Calculated properties

zinc-blende ZnS (space group F-43m, #216), Br_S by HSE06 + a hydrogenic model with r2SCAN's band mass (remark: the host's gap may be too narrow; this method missed its lab check) → (+/0) thermodynamic transition level above the valence band edge 3.34 eV, (+/0) thermodynamic transition level below the conduction band edge 0.04 eV
amorphous InGaZnO4 generated with a cooling rate of 270 K/ps, H atom (neighbours Zn at 1.75 Å (which has 3 O), In at 1.88 Å (4 O); nearest O at 2.65 and 2.68 Å) at an O vacancy holding one H (charge 0; as H on metal; the missing O was bonded to 2 In and 1 Zn; nearest metals In at 2.0 Å, Zn at 2.1 Å, In at 2.6 Å, Ga at 3.2 Å and Ga at 3.3 Å) by LAK on r2SCAN geometries (remark: a learned potential made the glass; it may ionize in a larger cell; this form is never the stable one in HSE06) → l = 0 component of the spin population in the atom's PAW augmentation sphere 0.003 electrons
wurtzite AlN, aluminum-site vanadium, charge -1, spin 3/2, about C1 symmetry, nucleus: Al with 4 N at 1.83 to 1.91 Å, 3.12 Å from the atom with the most spin by r2SCAN on HSE06 geometries (remark: the isotropic part lacks core polarization) → a_iso(²⁷Al) 9.07 MHz, ²⁷Al dipolar hyperfine coupling b (A∥ = a_iso + 2b) 0.54 MHz
bare TiN(111), ending in Ti, O atom (bonded to 3 Ti of the surface; one of 4 alike) of reacted RuO4 (split into Ru (on Ti) and 4 × O (on Ti)), surface coverage 1.08 nm⁻² by RPBE ΔSCF on r2SCAN+rVV10 geometries (remark: its lab check passed, but had no case like this; other products may be lower) → binding energy of the O 1s photoemission line (zero at the Fermi level, calibrated using one measured line) 530.10 eV
Hf-O bond breaking by aqueous H2O2 in the HfF3-OSi(OH)3 cluster model of Hf silicate without splitting the etchant's O-O bond, 3 additional explicit water molecules, 1 M etchant, pathway in which the metal first binds the incoming group by ωB97M-V/SMD//B3LYP-D4 (remark: this method missed its lab check; includes the metal's uptake of water; the metal may hold too few waters; forms with a further bridge, which can be much lower, were left out) → ΔE_elec of transition state TS2 (2-fold H transfer) vs. separated reactants -112.8 kJ mol⁻¹, relative electronic energy of TS3 (Hf-O scission, separated reactants set to zero) -119.5 kJ mol⁻¹
stibnite (Sb2S3), Zn_Sb, 4c site, 6-fold coordinated by sulfur, average site–S distance 2.84 Å by HSE06 → distance between Zn and its nearest neighbor S in the +1 charge state 2.33 Å, Zn dopant offset from the lattice site at q = +1 0.76 Å, distance between Zn and its nearest neighbor S in the -1 charge state 2.27 Å, Zn dopant offset from the lattice site at q = -1 1.02 Å
SiO2 on the polar planes of SiC (4H polytype), C atom (bonded to 4 Si at 1.87 to 1.91 Å; 3.1 Å from the defect's centre; 0.7 Å into the 4H-SiC from the interface at the C face (000-1) of 4H-SiC) at Si on C's site (charge +1; spin moment 1 μB; 0.4 Å into the 4H-SiC from the interface at the C face (000-1) of 4H-SiC) in a stack by HSE06 (remark: one small model of the interface) → ground-state IAO charge of C -1.07 e
OH-terminated α-cristobalite SiO2(101) with 4.9 single Si-OH groups per nm², band of the N-H stretch of hydrogen-bonded NH2 bonded to Mo (one mode per cell) at the reacting site after the step O-MoOCl3* + NH3 → O-MoOCl2(NH2)* + HCl (earlier: MoOCl4 binds at O-H and loses Cl as HCl), 1.6 nm² surface cell by PBEsol (remark: the product may have lower forms) → average interatomic distance in the bonds that stretch 1.042 Å
cubic RuSi (space group Pm-3m, #221), (110)[001] shear at a constant hydrostatic pressure of 8 GPa, other stress components relaxed, stress and strain relative to the hydrostatic state by PBEsol (remark: past the first instability in r2SCAN) → shear stress (true) at 35% applied shear strain 19.8 GPa, shear stress (true) at 38.5% applied shear strain 19.5 GPa
surface step SiHCl3* → SiHCl2* + Cl* on the Ni termination of δ-Ni2Si(100) (cell axes b < a < c) covered beforehand with 5.7 CO per nm², supercell area of 1.05 nm² by optB88-vdW//rev-vdW-DF2 (remark: the same calculation in rev-vdW-DF2 missed its lab check on clean surfaces' barriers; the layer rearranges into a higher form than its reference, and a lower one may exist; the saddle has no imaginary mode on a rigid slab; the barrier may be too low, as DFT didn't follow the whole path) → Ea,rev (from separately adsorbed products) 1.14 eV
RuCl2(CO)3_ad → RuCl2(CO)2_ad + CO_ad on H-precovered RuAl(100) (Al-term., 13.0 H_ad/nm²), supercell area of 1.07 nm² by harmonic transition-state theory on RPBE//rev-vdW-DF2 (remark: the barrier may be too high, as the path starts above the reactants' lowest state; the layer rearranges into a higher form than its reference, and a lower one may exist; any barrier to entering the layer is left out; may be too fast, as any rise to the separated fragments isn't counted) → decadic logarithm of the reactive sticking coefficient at 300 °C in the absence of blocking by the layer 0.0
cubic ScAl (space group Pm-3m, #221), Ar at a vacancy trap on the Sc sublattice, Ar with 8 Al and 6 Sc neighbors by r2SCAN → QTAIM atomic charge q(Ar) -0.26 e, V_Bader(Ar) 19.3 Å³
reaction Mo(CH2CHCH2)Cp(CO)2* → Mo(CH2CCH2)Cp(CO)2* + H* on Mo(321) precovered with 1.8 (Cp) per nm², supercell area of 1.67 nm² by harmonic transition-state theory on r2SCAN+rVV10//rev-vdW-DF2 (remark: the same calculation in rev-vdW-DF2 missed its lab check on clean surfaces' barriers; an adsorbate's ring lies on the surface, and has nearly left its metal; it may split as it lands; may be too fast, as any rise to the separated fragments isn't counted) → log10 k_fwd (s⁻¹) at 200 °C 1.4, log10 k_fwd (s⁻¹) at 300 °C 3.6, log10 k_fwd (s⁻¹) at 400 °C 5.1
bixbyite In2O3, Zn_In-F_i associate, charge -1, spin 1/2, on the In site with 6 O at a mean 2.18 Å, about C1 symmetry, nucleus: F with 2 In at 2.13 to 2.15 Å and 1 O at 2.34 Å, part of the defect, 2.34 Å from the atom with the most spin by r2SCAN on HSE06 geometries (remark: in a test radical the isotropic part was over 25% off the all-electron value) → ¹⁹F isotropic hyperfine interaction A_iso 122 MHz, anisotropic ¹⁹F hyperfine constant b (A∥ = a + 2b) 119 MHz
amorphous Si4O5N2, reaction Si-O + HBr → Si-Br + H-O of one molecule with one Si-O bond, at one 1.66 Å bond picked as typical, with the attacked Si bonded to 3 O and 1 N, and the leaving O to 2 Si at an angle of 93° to the bond by transition-state theory on r2SCAN+rVV10 (remark: not checked against measurements; a learned potential made the glass; may be several orders of magnitude too high; the attacked bond doesn't fully break; no tunnelling or back reaction) → log10 of the first-order rate constant in s⁻¹ at 25 °C for a molecule adjacent to the bond 0.8, log₁₀ of the pseudo-first-order rate constant per bond in s⁻¹, in equilibrium with gas at 1 bar and 25 °C -31.2
the second transition state in the aqueous cleavage of the Ti-O bond of Ti(OH)3-OTi(OH)3 (a cluster model of TiO2) by H3PO4, 1 further explicit water, etchant at 1 mol/L, a path on which the metal first binds the new group; at this point: H transfer by ωB97M-V/SMD//B3LYP-D4 → Wiberg bond order (WBO) of the titanium–oxygen bond to the leaving group 0.58, q_IAO(central Ti) 1.55 e, charge of the departing O atom in the intrinsic atomic orbital basis -0.78 e
Pca2_1 ZrO2 (101) slab in vacuum (4 cation layers), bare slab, polar direction along c by LDA on r2SCAN+rVV10 geometries (remark: not checked against measurements; it may have no barrier to the lower form; only metastable) → vacuum level (VL) offset of the +P face with respect to the −P face -0.91 eV
single Na adatom on diamond(111) passivated by one H per top-layer C atom by transition-state theory on r2SCAN+rVV10 (remark: this method missed its lab check on barriers; a barrier under about 0.01 eV isn't resolved; the prefactor is assumed, and may be tenfold off; only a scale, as the barrier is under 3 kT) → hopping rate per path in the easiest direction at 25 °C 6e+12 s⁻¹, hopping rate per path in the easiest direction at 100 °C 7.5e+12 s⁻¹, hopping rate per path in the easiest direction at 250 °C 1.1e+13 s⁻¹, hopping rate per path in the easiest direction at 400 °C 1.4e+13 s⁻¹
surface step H2* + I* → HI* + H* on Si-terminated HfSi(210) (axes b < c < a) by r2SCAN+rVV10//rev-vdW-DF2 (remark: not checked against measurements) → ΔEr (each adsorbed species calculated separately) 1.29 eV
ordered Hf0.5Zr0.5O2 (space group Pc, #7), W_Hf-Y_Zr associate, polar orthorhombic phase, Hf and Zr in alternate (001) planes, charge -1, spin 1, about C1 symmetry, nucleus: Zr with 7 O at 2.04 to 2.25 Å, 3.44 Å from the atom with the most spin by PBEsol on HSE06 geometries (remark: hardly checked against measurements for such a metal; the isotropic part is numerically unsure by about 3 MHz; the isotropic part lacks core polarization) → a_iso(⁹¹Zr) -7.56 MHz
NH2/NH-terminated β-Si3N4(0001) (6.0 NH2 nm⁻², 6.0 NH nm⁻²), band of the rock of NH2 bonded to Si (the lower in wavenumber of 2 such; 2 modes per cell) at the reacting site after the step N-H* + MoF6 → N-MoF5* + HF, 1.5 nm² surface cell by rev-vdW-DF2 (remark: not checked against measurements; other bonds also changed, which the equation doesn't show; the product may have lower forms) → infrared band strength per cell for out-of-plane polarisation 0.6 km/mol
Si3N4 on the polar faces of Al0.25Ga0.75N, N dangling bond (backed by two Si and one Ga) (charge 0; spin moment 1 μB; 1.3 Å into the amorphous Si3N4 from the interface at the metal face (0001) of Al0.25Ga0.75N; nearest its centre are N at 0.0 Å, Si at 1.7 Å and Si at 1.8 Å) in a stack by PBEsol on HSE06 geometries (remark: atoms' shifts narrowly missed their lab check; one small model of the interface; the carrier is trapped on other atoms nearby) → defect-induced Ga 2p BE shift in the initial-state approximation (one atom, 3.1 Å from the defect center) 0.13 eV, defect-induced Al 2p BE shift in the initial-state approximation (one atom, 3.2 Å from the defect center) -0.14 eV, defect-induced Si 2p BE shift in the initial-state approximation (one atom, 3.5 Å from the defect center) -0.33 eV, defect-induced N 1s BE shift in the initial-state approximation (one atom, 3.6 Å from the defect center) -0.17 eV
substitutional Na on the Cu site in amorphous Cu50Zr50, averaged over the different sites by PBEsol on r2SCAN geometries (remark: not checked against measurements; a learned potential made the glass; some hops differ from the host atom's; only 1 site gave a value; sites were chosen for an easy hop of the host's atom) → vacancy binding energy, Eb, with a neighbouring Cu vacancy (positive if attractive) 0.24 eV
α-Al2O3 (space group R-3c), C on Al's site next to Zn on Al's site, charge +1, spin 1/2, about C1 symmetry by DD-PBE0 on HSE06 geometries → integrated spin density summed over all Al sites -0.01 electrons, integrated spin density summed over all C sites 0.00 electrons, integrated spin density summed over all O sites 1.00 electrons, integrated spin density summed over all Zn sites 0.01 electrons
rhombohedral LaAlO3 (space group R-3c, #167), Si_i by r2SCAN (remark: the spin is unsure; a lower state may be missing) → local magnetic moment on the Si atom in charge state +1, within its PAW sphere 0.18 μ_B
amorphous Ga-Zn-O with Ga:Zn = 2:1, O atom (neighbours Ga at 1.87 Å (which has 5 O), Zn at 1.89 Å (4 O), Zn at 1.91 Å (4 O)), quenched, defect-free, sample ID 5, 1 eV broadening applied, energy calibrant: measured ZnO peak by r2SCAN with a full core hole (remark: not checked against measurements; a learned potential made the glass) → peak absorption cross section at the oxygen K edge (1st peak out of 5) 0.90 Mb, σ_abs at O K-edge peak 2 of 5 0.92 Mb, σ_abs at the 3rd of 5 O K-edge peaks 0.52 Mb, O K-edge XAS intensity at the top of peak 4 of 5 (as a cross section) 0.45 Mb, O K-edge XAS intensity at the top of peak 5 of 5 (as a cross section) 0.38 Mb
fluorine-passivated Si0.5Ge0.5(100)-2×1 surface with a single F bonded to every dimer atom, etch step F2(g) → F (on a further Si and a further Ge) + F (on a further Si), with the surface's Si-Ge parted (the first reaction of F2 near the Si-Ge dimer bond of (*GeF)(*Si)2SiF), near the site: one Ge that starts bonded to F at 1.75, Si at 2.40, Si at 2.47 and Ge at 2.44 Å, 1.22 nm² cell by r2SCAN+rVV10 (remark: one random arrangement of the alloy) → outward dipole moment of the cell at the TS relative to the unreacted surface -0.03 e Å, Hirshfeld charge of the reacting Ge in the TS 0.18 e, out-of-plane dipole change per cell with the reaction products still adsorbed (relative to the surface before reaction, positive outwards) 0.01 e Å
diamond cubic Si, Ga_Si-Ga_Si associate, spin magnetic moments of 0 and 1 μB in charge states 0 and -1, respectively by HSE06 (remark: from an extrapolated curve; such barriers missed their lab check, and real ones can be far lower) → classical electron capture barrier at charge 0 from the configuration coordinate diagram 0.04 eV, classical hole trapping barrier from configuration-coordinate potential energy curves, defect charge -1 before capture 0.23 eV
a-In–Ga–Zn–O with cation ratio In:Ga:Zn = 5:1:3, O atom (bonded to 2 In and 2 Zn at 2.11 to 2.21 Å), no defects, quench #5 by LAK on r2SCAN geometries (remark: such values missed their lab check; a learned potential made the glass) → ¹⁷O quadrupolar coupling constant C_Q 3.65 MHz
product complex of the gas-phase ligand exchange Al(CH3)2Cl + Al(N(CH3)2)3 → Al(N(CH3)2)(CH3)Cl + Al(N(CH3)2)2(CH3), multiplicity: singlet by PW6B95-D3(BJ)//ωB97X-D3(BJ) (remark: not checked against measurements) → ΔH_298 with respect to the isolated reactants -249.1 kJ mol⁻¹
reaction Hf(CH3)(NH2)Cp2* → Hf(NH2)Cp2* + CH3* on Hf/N-terminated HfN(100) by r2SCAN+rVV10//rev-vdW-DF2 (remark: the same calculation in rev-vdW-DF2 missed its lab check) → forward activation barrier from the adsorbed reactant 0.59 eV
formation of Mo(NH3)P(PF3)2* and PF3* from Mo(NH3)P(PF3)3* on the Mo/N-terminated (001) facet of β-phase Mo2N by harmonic transition-state theory on optB88-vdW//rev-vdW-DF2 (remark: the same calculation in rev-vdW-DF2 missed its lab check on barriers) → log10 k_fwd (s⁻¹) at 200 °C 4.7, log10 k_fwd (s⁻¹) at 300 °C 6.4, log10 k_fwd (s⁻¹) at 400 °C 7.6, lg(k_rev/s⁻¹) at 300 °C, site-normalised, unit coverages -2.9